First-principles data

compound	case	theory	remark	result
a free-standing (100) film of 6 cation layers cut from non-polar orthorhombic (Pbcn) Hf0.5Zr0.5O2	indexed on a 4.9 × 5.7 × 5.2 Å cell, Hf and Zr in alternate planes, at -3% biaxial strain, bare	r²SCAN+rVV10	not checked against measurements; the film left that phase as it relaxed, and what it became depends on the search	surface excess energy per unit area, averaged over both sides and referenced to the equally strained crystal 1.678 J/m^2; E$_{rel}$ (ref. bulk m-phase, P21/c, at zero strain) 642.6 meV per cation; absolute difference in E$_{vac}$ between the top and bottom surfaces 0.00 eV
free-standing HfO$_2$ slab (parent phase: polar orthorhombic Pca21, orientation: (111), cation layers: 6)	c as the polar axis, unpassivated	LDA on r²SCAN+rVV10 geometries	not checked against measurements; includes the effect of the field from its faces' net charge	slab energy in excess of the bulk crystal divided by the total area of both surfaces 1.709 J/m^2; energy with respect to the bulk monoclinic (P21/c) phase 447.8 meV per cation
free-standing ZrO$_2$ slab (parent phase: polar orthorhombic Pca21, orientation: (001), cation layers: 6)	biaxially strained by -3%, bare surfaces, polar axis [001], surface polarity assigned as cut	LDA on r²SCAN+rVV10 geometries	not checked against measurements; the film left that phase as it relaxed, and what it became depends on the search	surface excess energy per unit area, averaged over both sides and referenced to the equally strained crystal 1.639 J/m^2; E$_{rel}$ (ref. bulk m-phase, P21/c, at zero strain) 502.9 meV per cation; vacuum level offset ΔE$_{vac}$ (positive polar face minus negative polar face) 0.00 eV